Relaxed structures from a DFT study of the etch step (*O)3SiF + HCl(g) → (*O)2SiClF + *OH (HCl breaking the Si-O back bond) on α-quartz SiO2(10-10) with 7.6 vicinal silanols per nm²

They can include metastable forms, forms that only their symmetry keeps from distorting, and reference structures, such as a clean host or a free molecule. Many lattices were held, and may come from another functional. Learned potentials proposed many of the starting structures, and made any amorphous part.

A slab (1 Cl, 1 F, 20 H, 69 O and 30 Si atoms), relaxed in r2SCAN+rVV10 with the first 50 atoms held:
121
Lattice="11.1211 0 0 0.9374 11.7659 0 0 0 25" pbc="T T F"
O 2.27 1.44 6
O 9.13 3.794 6
O 4.869 6.147 6
O 11.729 8.5 6
O 7.468 10.853 6
H 9.507 0.821 6.15
H 1.326 1.627 6.058
H 5.245 3.174 6.15
H 8.186 3.98 6.058
H 0.985 5.527 6.15
H 3.925 6.333 6.058
H 7.845 7.88 6.15
H 10.785 8.686 6.058
H 3.584 10.234 6.15
H 6.524 11.04 6.058
O 10.154 1.363 6.607
O 5.893 3.716 6.607
O 1.633 6.069 6.607
O 8.493 8.422 6.607
O 4.232 10.776 6.607
Si 2.844 0.477 7.166
Si 9.704 2.83 7.166
Si 5.443 5.183 7.166
Si 1.182 7.536 7.166
Si 8.042 9.889 7.166
O 4.239 1.069 7.729
O 11.099 3.422 7.729
O 6.838 5.776 7.729
O 2.577 8.129 7.729
O 9.437 10.482 7.729
O 1.736 0.404 8.335
O 8.596 2.757 8.335
O 4.335 5.111 8.335
O 11.195 7.464 8.335
O 6.935 9.817 8.335
O 6.589 1.14 8.897
O 2.328 3.493 8.897
O 9.188 5.846 8.897
O 4.928 8.199 8.897
O 11.788 10.553 8.897
Si 5.005 1.33 9.123
Si 0.744 3.684 9.123
Si 7.604 6.037 9.123
Si 3.343 8.39 9.123
Si 10.203 10.743 9.123
Si 8.002 1.723 9.425
Si 3.741 4.076 9.425
Si 10.601 6.429 9.425
Si 6.34 8.782 9.425
Si 2.079 11.135 9.425
O 9.007 0.483 9.648
O 4.747 2.836 9.652
O 0.485 5.191 9.652
O 7.343 7.542 9.658
O 3.084 9.895 9.655
O 4.432 0.274 10.205
O 0.211 2.635 10.229
O 7.073 4.991 10.226
O 2.787 7.344 10.217
O 9.628 9.691 10.211
O 0.939 0.149 10.822
O 7.818 2.507 10.818
O 3.549 4.864 10.815
O 10.38 7.212 10.818
O 6.128 9.562 10.823
Si 0.7 1.644 11.41
Si 7.526 3.985 11.401
Si 3.196 6.327 11.397
Si 10.068 8.689 11.392
Si 5.861 11.058 11.384
O 2.098 2.183 12.021
O 7.226 11.643 12.002
O 8.882 4.533 12.103
O 4.518 6.896 12.147
O 11.41 9.261 12.082
O 6.297 3.911 12.437
O 1.932 6.214 12.391
O 10.656 1.593 12.522
O 8.849 8.577 12.458
O 4.675 10.964 12.49
O 9.611 11.696 13.081
O 2.662 9.335 13.198
O 4.404 2.278 13.303
Si 7.105 0.192 13.367
Si 2.809 2.52 13.444
O 11.199 4.63 13.429
O 6.884 6.964 13.364
Si 1.085 9.604 13.438
Si 9.609 4.854 13.513
Si 5.293 7.205 13.523
Si 5.841 2.93 13.648
Si 8.34 7.608 13.643
Si 4.091 9.962 13.596
Si 10.051 0.601 13.653
Si 1.547 5.276 13.662
O 6.908 1.733 13.793
O 2.62 4.089 13.786
O 9.388 6.417 13.877
O 5.109 8.766 13.916
O 0.895 11.132 13.883
O 2.136 1.698 14.65
O 11.733 8.603 14.649
O 7.473 11.039 14.579
O 9.019 3.922 14.712
O 4.78 6.248 14.739
H 7.877 10.149 14.658
H 2.376 0.788 14.853
H 8.075 3.97 14.941
F 3.915 10.81 14.929
O 5.962 3.771 15.028
H 5.512 4.639 15.049
O 1.747 6.155 15.01
H 3.837 6.263 14.986
H 1.324 7.038 15.009
O 8.376 8.566 14.97
O 9.831 1.326 15.06
H 9.57 2.265 15.057
H 10.892 8.785 15.085
H 7.817 8.39 15.743
H 6.547 10.502 16.226
Cl 6.301 9.601 17.13

A slab (1 Cl, 1 F, 20 H, 69 O and 30 Si atoms), relaxed in r2SCAN+rVV10 with the first 50 atoms held:
121
Lattice="11.1211 0 0 0.9374 11.7659 0 0 0 25" pbc="T T F"
O 2.27 1.44 6
O 9.13 3.794 6
O 4.869 6.147 6
O 11.729 8.5 6
O 7.468 10.853 6
H 9.507 0.821 6.15
H 1.326 1.627 6.058
H 5.245 3.174 6.15
H 8.186 3.98 6.058
H 0.985 5.527 6.15
H 3.925 6.333 6.058
H 7.845 7.88 6.15
H 10.785 8.686 6.058
H 3.584 10.234 6.15
H 6.524 11.04 6.058
O 10.154 1.363 6.607
O 5.893 3.716 6.607
O 1.633 6.069 6.607
O 8.493 8.422 6.607
O 4.232 10.776 6.607
Si 2.844 0.477 7.166
Si 9.704 2.83 7.166
Si 5.443 5.183 7.166
Si 1.182 7.536 7.166
Si 8.042 9.889 7.166
O 4.239 1.069 7.729
O 11.099 3.422 7.729
O 6.838 5.776 7.729
O 2.577 8.129 7.729
O 9.437 10.482 7.729
O 1.736 0.404 8.335
O 8.596 2.757 8.335
O 4.335 5.111 8.335
O 11.195 7.464 8.335
O 6.935 9.817 8.335
O 6.589 1.14 8.897
O 2.328 3.493 8.897
O 9.188 5.846 8.897
O 4.928 8.199 8.897
O 11.788 10.553 8.897
Si 5.005 1.33 9.123
Si 0.744 3.684 9.123
Si 7.604 6.037 9.123
Si 3.343 8.39 9.123
Si 10.203 10.743 9.123
Si 8.002 1.723 9.425
Si 3.741 4.076 9.425
Si 10.601 6.429 9.425
Si 6.34 8.782 9.425
Si 2.079 11.135 9.425
O 9.008 0.484 9.654
O 4.746 2.836 9.653
O 0.483 5.188 9.652
O 7.346 7.544 9.653
O 3.082 9.895 9.655
O 4.45 0.289 10.228
O 0.215 2.636 10.23
O 7.053 4.988 10.219
O 2.805 7.34 10.221
O 9.625 9.692 10.203
O 0.953 0.152 10.822
O 7.801 2.51 10.818
O 3.54 4.854 10.821
O 10.394 7.213 10.815
O 6.093 9.559 10.817
Si 0.649 1.627 11.409
Si 7.524 3.995 11.398
Si 3.23 6.332 11.407
Si 10.032 8.68 11.39
Si 5.819 11.038 11.402
O 1.993 2.164 12.141
O 8.887 4.563 12.061
O 4.566 6.868 12.141
O 11.353 9.268 12.116
O 7.196 11.552 12.074
O 10.53 1.535 12.432
O 1.961 6.239 12.402
O 8.77 8.547 12.385
O 6.33 3.922 12.482
O 4.598 10.993 12.473
O 2.628 9.3 13.232
O 9.561 11.639 13.249
Si 7.045 0.149 13.432
O 4.374 2.333 13.352
O 11.191 4.633 13.368
O 6.89 6.97 13.437
Si 2.783 2.571 13.486
Si 9.606 4.899 13.471
Si 5.296 7.226 13.547
Si 1.053 9.592 13.461
Si 10.035 0.579 13.643
Si 4.058 9.965 13.593
Si 5.841 2.944 13.667
Si 1.512 5.322 13.659
Si 8.341 7.649 13.672
O 6.869 1.705 13.784
O 2.573 4.123 13.838
O 5.152 8.822 13.809
O 9.411 6.451 13.853
O 0.921 11.152 13.853
O 9.019 3.933 14.653
O 11.651 8.649 14.69
O 7.424 11.002 14.668
O 2.317 1.646 14.753
O 4.689 6.386 14.776
H 8.098 4.051 14.939
O 10.048 1.425 15.015
H 1.387 1.544 14.998
H 9.659 2.324 14.985
O 6.002 3.813 15.027
O 1.617 6.19 15.017
H 3.743 6.41 14.983
H 1.198 7.077 15.01
O 8.521 8.547 15.005
H 10.716 8.703 14.952
H 8.08 9.423 15.014
F 3.908 10.744 14.956
H 6.817 11.43 15.294
H 3.531 1.253 15.838
H 5.614 3.453 15.832
Cl 4.615 1.159 16.607

A slab (1 Cl, 1 F, 20 H, 69 O and 30 Si atoms), relaxed in r2SCAN+rVV10 with the first 50 atoms held:
121
Lattice="11.1211 0 0 0.9374 11.7659 0 0 0 25" pbc="T T F"
O 2.27 1.44 6
O 9.13 3.794 6
O 4.869 6.147 6
O 11.729 8.5 6
O 7.468 10.853 6
H 9.507 0.821 6.15
H 1.326 1.627 6.058
H 5.245 3.174 6.15
H 8.186 3.98 6.058
H 0.985 5.527 6.15
H 3.925 6.333 6.058
H 7.845 7.88 6.15
H 10.785 8.686 6.058
H 3.584 10.234 6.15
H 6.524 11.04 6.058
O 10.154 1.363 6.607
O 5.893 3.716 6.607
O 1.633 6.069 6.607
O 8.493 8.422 6.607
O 4.232 10.776 6.607
Si 2.844 0.477 7.166
Si 9.704 2.83 7.166
Si 5.443 5.183 7.166
Si 1.182 7.536 7.166
Si 8.042 9.889 7.166
O 4.239 1.069 7.729
O 11.099 3.422 7.729
O 6.838 5.776 7.729
O 2.577 8.129 7.729
O 9.437 10.482 7.729
O 1.736 0.404 8.335
O 8.596 2.757 8.335
O 4.335 5.111 8.335
O 11.195 7.464 8.335
O 6.935 9.817 8.335
O 6.589 1.14 8.897
O 2.328 3.493 8.897
O 9.188 5.846 8.897
O 4.928 8.199 8.897
O 11.788 10.553 8.897
Si 5.005 1.33 9.123
Si 0.744 3.684 9.123
Si 7.604 6.037 9.123
Si 3.343 8.39 9.123
Si 10.203 10.743 9.123
Si 8.002 1.723 9.425
Si 3.741 4.076 9.425
Si 10.601 6.429 9.425
Si 6.34 8.782 9.425
Si 2.079 11.135 9.425
O 9.008 0.483 9.653
O 4.745 2.836 9.651
O 0.483 5.189 9.652
O 7.343 7.542 9.655
O 3.083 9.895 9.654
O 4.456 0.289 10.236
O 0.212 2.637 10.228
O 7.057 4.99 10.22
O 2.791 7.342 10.216
O 9.613 9.689 10.195
O 0.954 0.152 10.821
O 7.813 2.509 10.818
O 3.534 4.858 10.818
O 10.389 7.211 10.816
O 6.122 9.566 10.821
Si 0.641 1.627 11.41
Si 7.486 3.981 11.403
Si 3.191 6.326 11.4
Si 10.019 8.679 11.382
Si 5.836 11.044 11.415
O 8.815 4.549 12.136
O 11.332 9.279 12.108
O 7.191 11.598 12.103
O 1.976 2.168 12.15
O 4.513 6.878 12.158
O 10.511 1.529 12.42
O 6.229 3.87 12.405
O 1.911 6.224 12.377
O 8.761 8.542 12.381
O 4.62 10.946 12.486
O 2.601 9.302 13.204
O 9.532 11.698 13.318
O 4.33 2.315 13.398
O 11.153 4.649 13.413
O 6.866 6.981 13.403
Si 7.013 0.201 13.482
Si 2.741 2.563 13.518
Si 9.563 4.897 13.528
Si 5.279 7.215 13.538
Si 1.031 9.598 13.453
Si 4.025 9.953 13.606
Si 10.034 0.601 13.66
Si 5.787 2.97 13.68
Si 1.487 5.325 13.658
Si 8.319 7.661 13.671
O 2.555 4.133 13.829
O 6.833 1.754 13.86
O 9.368 6.456 13.891
O 5.067 8.772 13.909
O 0.895 11.151 13.857
O 9.007 3.94 14.729
O 4.739 6.262 14.749
O 11.64 8.644 14.679
O 7.368 11.026 14.684
O 2.225 1.667 14.775
F 3.84 10.753 14.949
O 10.128 1.461 15.023
H 1.287 1.614 15.01
H 9.708 2.347 15.025
O 5.96 3.858 15.018
H 8.07 3.998 14.985
H 5.503 4.726 15.044
O 1.656 6.211 15.001
H 3.798 6.296 14.994
H 1.225 7.093 15.008
O 8.452 8.57 14.998
H 10.716 8.713 14.969
H 8.016 9.45 14.996
H 6.777 11.451 15.334
H 3.525 1.117 15.93
Cl 4.586 0.976 16.684

A slab (1 Cl, 1 F, 20 H, 69 O and 30 Si atoms), relaxed in r2SCAN+rVV10 with the first 50 atoms held:
121
Lattice="11.1211 0 0 0.9374 11.7659 0 0 0 25" pbc="T T F"
O 2.27 1.44 6
O 9.13 3.794 6
O 4.869 6.147 6
O 11.729 8.5 6
O 7.468 10.853 6
H 9.507 0.821 6.15
H 1.326 1.627 6.058
H 5.245 3.174 6.15
H 8.186 3.98 6.058
H 0.985 5.527 6.15
H 3.925 6.333 6.058
H 7.845 7.88 6.15
H 10.785 8.686 6.058
H 3.584 10.234 6.15
H 6.524 11.04 6.058
O 10.154 1.363 6.607
O 5.893 3.716 6.607
O 1.633 6.069 6.607
O 8.493 8.422 6.607
O 4.232 10.776 6.607
Si 2.844 0.477 7.166
Si 9.704 2.83 7.166
Si 5.443 5.183 7.166
Si 1.182 7.536 7.166
Si 8.042 9.889 7.166
O 4.239 1.069 7.729
O 11.099 3.422 7.729
O 6.838 5.776 7.729
O 2.577 8.129 7.729
O 9.437 10.482 7.729
O 1.736 0.404 8.335
O 8.596 2.757 8.335
O 4.335 5.111 8.335
O 11.195 7.464 8.335
O 6.935 9.817 8.335
O 6.589 1.14 8.897
O 2.328 3.493 8.897
O 9.188 5.846 8.897
O 4.928 8.199 8.897
O 11.788 10.553 8.897
Si 5.005 1.33 9.123
Si 0.744 3.684 9.123
Si 7.604 6.037 9.123
Si 3.343 8.39 9.123
Si 10.203 10.743 9.123
Si 8.002 1.723 9.425
Si 3.741 4.076 9.425
Si 10.601 6.429 9.425
Si 6.34 8.782 9.425
Si 2.079 11.135 9.425
O 9.009 0.485 9.648
O 7.35 7.545 9.649
O 4.741 2.833 9.663
O 0.481 5.187 9.65
O 3.081 9.894 9.662
O 4.449 0.263 10.195
O 0.231 2.631 10.239
O 7.007 4.986 10.198
O 2.763 7.341 10.196
O 9.687 9.702 10.244
O 1.029 0.165 10.835
O 7.781 2.504 10.813
O 3.51 4.866 10.815
O 10.406 7.209 10.818
O 6.104 9.547 10.819
Si 0.663 1.637 11.435
Si 7.416 3.972 11.383
Si 3.147 6.335 11.39
Si 10.079 8.671 11.423
Si 5.866 11.043 11.382
O 7.277 11.559 11.979
O 8.736 4.564 12.095
O 4.458 6.912 12.149
O 1.971 2.206 12.212
O 11.392 9.192 12.221
H 3.835 11.143 12.295
O 10.508 1.472 12.408
O 6.174 3.838 12.407
O 1.861 6.265 12.363
O 8.799 8.542 12.399
O 4.758 11.05 12.561
O 11.094 4.577 13.239
O 6.846 7.008 13.318
Si 7.014 0.12 13.408
O 9.542 11.642 13.372
Si 9.52 4.851 13.472
Si 5.254 7.068 13.539
O 4.27 2.418 13.571
Si 2.67 2.651 13.618
Si 1.344 5.367 13.612
Si 8.308 7.628 13.644
Si 10.041 0.58 13.68
Si 5.798 2.928 13.703
Si 0.875 9.536 13.684
O 6.783 1.661 13.776
O 2.51 4.26 13.845
O 2.432 9.09 13.792
O 9.334 6.405 13.872
O 0.895 11.132 13.898
O 4.935 8.495 14.239
H 3.933 5.464 14.485
O 4.803 5.888 14.573
O 7.319 10.908 14.558
O 8.995 3.88 14.668
H 6.361 10.948 14.703
O 2.056 1.836 14.857
H 8.05 3.9 14.933
O 11.226 8.725 14.861
Si 3.596 9.078 14.912
O 10.127 1.475 15.017
H 1.105 1.794 15.034
H 9.697 2.359 14.998
O 1.247 6.206 14.967
H 0.778 7.059 15.033
O 8.404 8.508 15.001
H 10.265 8.789 15.027
H 7.969 9.39 14.972
O 6.19 3.732 15.06
H 5.761 4.611 15.132
Cl 4.018 10.876 15.714
F 3.14 8.157 16.104

A slab (1 Cl, 1 F, 20 H, 69 O and 30 Si atoms), relaxed in r2SCAN+rVV10 with the first 50 atoms held:
121
Lattice="11.1211 0 0 0.9374 11.7659 0 0 0 25" pbc="T T F"
O 2.27 1.44 6
O 9.13 3.794 6
O 4.869 6.147 6
O 11.729 8.5 6
O 7.468 10.853 6
H 9.507 0.821 6.15
H 1.326 1.627 6.058
H 5.245 3.174 6.15
H 8.186 3.98 6.058
H 0.985 5.527 6.15
H 3.925 6.333 6.058
H 7.845 7.88 6.15
H 10.785 8.686 6.058
H 3.584 10.234 6.15
H 6.524 11.04 6.058
O 10.154 1.363 6.607
O 5.893 3.716 6.607
O 1.633 6.069 6.607
O 8.493 8.422 6.607
O 4.232 10.776 6.607
Si 2.844 0.477 7.166
Si 9.704 2.83 7.166
Si 5.443 5.183 7.166
Si 1.182 7.536 7.166
Si 8.042 9.889 7.166
O 4.239 1.069 7.729
O 11.099 3.422 7.729
O 6.838 5.776 7.729
O 2.577 8.129 7.729
O 9.437 10.482 7.729
O 1.736 0.404 8.335
O 8.596 2.757 8.335
O 4.335 5.111 8.335
O 11.195 7.464 8.335
O 6.935 9.817 8.335
O 6.589 1.14 8.897
O 2.328 3.493 8.897
O 9.188 5.846 8.897
O 4.928 8.199 8.897
O 11.788 10.553 8.897
Si 5.005 1.33 9.123
Si 0.744 3.684 9.123
Si 7.604 6.037 9.123
Si 3.343 8.39 9.123
Si 10.203 10.743 9.123
Si 8.002 1.723 9.425
Si 3.741 4.076 9.425
Si 10.601 6.429 9.425
Si 6.34 8.782 9.425
Si 2.079 11.135 9.425
O 9.009 0.484 9.648
O 4.744 2.834 9.659
O 0.48 5.186 9.653
O 7.348 7.545 9.652
O 3.083 9.896 9.663
O 4.429 0.259 10.177
O 0.219 2.623 10.23
O 7.034 4.985 10.207
O 2.786 7.347 10.217
O 9.682 9.701 10.239
O 0.992 0.142 10.841
O 7.794 2.502 10.817
O 3.529 4.866 10.814
O 10.413 7.218 10.817
O 6.092 9.55 10.819
Si 0.666 1.634 11.427
Si 7.464 3.978 11.391
Si 3.179 6.33 11.404
Si 10.08 8.68 11.421
Si 5.772 11.032 11.384
O 2.037 2.164 12.106
O 8.801 4.553 12.09
H 3.67 11.089 12.061
O 7.121 11.568 12.076
O 4.499 6.892 12.163
O 11.39 9.211 12.221
O 6.226 3.869 12.419
O 1.903 6.247 12.385
O 8.798 8.559 12.394
O 10.565 1.52 12.471
O 4.551 11.011 12.453
O 9.53 11.623 13.158
O 11.138 4.603 13.31
O 6.878 7 13.333
Si 7.026 0.141 13.402
O 4.326 2.324 13.435
Si 2.728 2.588 13.519
Si 9.559 4.869 13.482
Si 5.293 7.124 13.542
Si 1.441 5.313 13.634
Si 8.337 7.64 13.646
Si 9.968 0.593 13.664
Si 5.809 2.921 13.673
O 2.459 9.201 13.742
Si 0.873 9.562 13.68
O 6.843 1.69 13.782
O 2.561 4.168 13.797
O 9.378 6.431 13.851
O 11.952 11.151 13.947
O 4.99 8.614 14.122
O 7.455 10.954 14.638
O 8.983 3.939 14.687
O 4.826 6.047 14.68
H 1.877 0.901 14.776
O 1.998 1.855 14.752
Si 3.657 9.178 14.809
H 8.039 3.985 14.934
O 11.306 8.68 14.856
H 6.532 11.042 14.91
O 9.765 1.388 15.031
H 9.516 2.333 15.004
O 6.065 3.742 15.047
O 1.481 6.164 15
O 8.446 8.512 15.005
H 8.056 9.416 14.976
H 5.614 4.612 15.09
H 3.932 6.106 15.051
H 0.984 6.999 15.077
H 10.349 8.717 15.051
Cl 4.103 10.937 15.714
F 3.243 8.219 15.996

A slab (1 Cl, 1 F, 20 H, 69 O and 30 Si atoms), relaxed in r2SCAN+rVV10 with the first 50 atoms held:
121
Lattice="11.1211 0 0 0.9374 11.7659 0 0 0 25" pbc="T T F"
O 2.27 1.44 6
O 9.13 3.794 6
O 4.869 6.147 6
O 11.729 8.5 6
O 7.468 10.853 6
H 1.326 1.627 6.058
H 8.186 3.98 6.058
H 3.925 6.333 6.058
H 10.785 8.686 6.058
H 6.524 11.04 6.058
H 9.506 0.821 6.15
H 5.246 3.174 6.15
H 0.985 5.527 6.15
H 7.845 7.88 6.15
H 3.584 10.234 6.15
O 10.154 1.363 6.607
O 5.894 3.716 6.607
O 1.632 6.069 6.607
O 8.493 8.422 6.607
O 4.232 10.776 6.607
Si 2.844 0.477 7.166
Si 9.704 2.83 7.166
Si 5.443 5.183 7.166
Si 1.182 7.536 7.166
Si 8.042 9.89 7.166
O 4.239 1.069 7.729
O 11.099 3.422 7.729
O 6.838 5.776 7.729
O 2.577 8.129 7.729
O 9.437 10.482 7.729
O 1.736 0.404 8.334
O 8.596 2.757 8.334
O 4.335 5.11 8.334
O 11.196 7.464 8.334
O 6.935 9.817 8.334
O 6.589 1.14 8.897
O 2.328 3.493 8.897
O 9.188 5.846 8.897
O 4.928 8.199 8.897
O 11.788 10.552 8.897
Si 5.005 1.33 9.123
Si 0.744 3.684 9.123
Si 7.604 6.037 9.123
Si 3.343 8.39 9.123
Si 10.203 10.743 9.123
Si 8.002 1.723 9.425
Si 3.741 4.076 9.425
Si 10.601 6.429 9.425
Si 6.34 8.782 9.425
Si 2.079 11.135 9.425
O 9.009 0.484 9.65
O 4.742 2.834 9.66
O 0.479 5.186 9.654
O 7.35 7.545 9.651
O 3.083 9.896 9.659
O 4.442 0.263 10.188
O 0.217 2.624 10.226
O 7.017 4.987 10.204
O 2.779 7.346 10.212
O 9.68 9.701 10.24
O 1.011 0.15 10.838
O 7.786 2.505 10.815
O 3.518 4.866 10.814
O 10.406 7.213 10.818
O 6.106 9.552 10.82
Si 0.647 1.63 11.422
Si 7.417 3.97 11.391
Si 3.161 6.33 11.403
Si 10.079 8.676 11.419
Si 5.81 11.037 11.389
O 8.733 4.558 12.121
H 3.733 11.196 12.147
O 7.182 11.567 12.057
O 1.973 2.179 12.169
O 4.476 6.893 12.167
O 11.393 9.209 12.209
O 10.501 1.48 12.407
O 6.158 3.833 12.393
O 1.872 6.254 12.371
O 8.805 8.558 12.402
O 4.621 11.026 12.488
O 11.096 4.603 13.293
O 6.86 7.011 13.31
O 9.507 11.665 13.333
Si 6.984 0.15 13.444
O 4.261 2.343 13.522
Si 9.519 4.87 13.493
Si 5.277 7.142 13.538
Si 2.664 2.606 13.583
Si 1.39 5.34 13.624
Si 8.316 7.646 13.647
Si 10.001 0.598 13.673
Si 5.756 2.933 13.689
O 2.45 9.17 13.749
Si 0.876 9.555 13.671
O 6.781 1.697 13.813
O 2.505 4.196 13.817
O 9.342 6.427 13.88
O 11.961 11.143 13.925
O 4.983 8.627 14.122
O 7.351 10.951 14.639
O 8.97 3.919 14.699
O 4.82 6.063 14.682
O 2.033 1.775 14.807
O 11.274 8.695 14.844
Si 3.649 9.186 14.822
H 6.404 10.997 14.839
H 8.023 3.954 14.944
O 10.062 1.496 15.008
H 1.087 1.799 15.008
H 9.634 2.381 14.988
O 6.07 3.784 15.033
O 1.378 6.192 14.986
H 0.891 7.035 15.049
O 8.405 8.525 15.004
H 10.318 8.757 15.034
H 7.989 9.417 14.977
H 5.616 4.654 15.079
H 3.962 6.179 15.116
Cl 4.058 10.938 15.713
F 3.248 8.19 15.99
